First-principles data

| Formula | Symmetry | Theory | Remark | Formation energy [eV/atom] |
|---|---|---|---|---|
| Zr2Ir2SiGe | Pmn21, no. 31 | mBEEF | - | -1.08 |
| PtSeO3 | P21/m, no. 11 | r²SCAN+rVV10 | - | -0.65 |
| CuTeSe | P213, no. 198 | LDA | doubtful: it includes the strain energy of another functional's geometry | -0.03 |
| Mn3Fe | P63/mmc, no. 194 | optB86b-vdW | doubtful: it includes the strain energy of another functional's geometry | -0.05 |
| Cs2GeBr6 | Fm-3m | r2SCAN | - | -1.42 |
| BaMg2P2O8 | P-3, no. 147 | BEEF-vdW | doubtful: it includes the strain energy of another functional's geometry | -2.81 |
| SbAlTe3 | P-1 | SCAN+rVV10 | doubtful: it includes the strain energy of another functional's geometry | -0.16 |
| Ti2Ge | I4/mmm, no. 139 | PET-OMat-S (machine-learned potential) | - | -0.60 |
| PtSSe | Cm | BEEF-vdW | - | -0.35 |
| Hg2MgZn3SSe5 | Cm, no. 8 | r2SCAN | - | -0.74 |
| Ta2NbW5 | P2/m | BLYP | doubtful: it includes the strain energy of another functional's geometry | -0.05 |
| Sr3Tl6As4P2 | P-1, no. 2 | LDA | doubtful: it includes the strain energy of another functional's geometry | -0.44 |
| Cu8Ge | I4/mmm, no. 139 | r²SCAN+SOC | doubtful: it includes the strain energy of another functional's geometry | 0.01 |
| NaLiTeF6 | P312, no. 149 | LDA | - | -2.58 |
| Ba2Pt2Au2BiAsSb2 | Pm, no. 6 | WC | doubtful: it includes the strain energy of another functional's geometry | -0.69 |
| MgZr3 | R-3m | r2SCAN | - | 0.05 |